Computed values

LDA gives a freestanding sheet of WMoS₃Te in Pm, No. 6 (2 layers) (remark: doubtful) a conduction band minimum below the vacuum level of 5.44 eV.
rev-vdW-DF2 predicts that the (11-20) surface of θ-TaN in P-6m2 (8.8 Å film) (remark: doubtful: it includes the strain energy of another functional's geometry) has an E_surf of 3.54 J m-2.
PBE gives the (0001) facet of rhombohedral antimony (14.7 Å film) a work function of 4.01 eV. In experiments on Sb (R-3m), the work function is 4.56 eV (approximate, photoelectric threshold).
LDA predicts that the (100) surface of TiPtSi2 in Pmn21 (8.0 Å film) has a density of states within about 0.2 eV of the Fermi energy of 0.501 states/eV per atom.